Computed values

r2SCAN meta-GGA run on beta-disilver telluride [#14], +1.5% shear, axes [010] and [100] finished: average nearest-neighbor distance = 2.864 Å, shortest center-to-vertex distance in the Te coordination polyhedron = 2.868 Å, longest Te–X distance (X = first-shell neighbor) = 3.213 Å
rVV10 run on YPbAsI2 [P-6m2], on the lattice of YPbPI2 finished: average nearest-neighbor distance = 3.054 Å, avg. NN distance at the As site (3 neighbors) = 2.619 Å